At the optB88-vdW level, Co2PtCu4 in P1 (remark: doubtful: it includes the strain energy of another functional's geometry) shows an energy of mixing ΔE_mix (reference states: Pt3Cu4 and Co3Cu4, both in space group R3) of -11.20 meV per atom.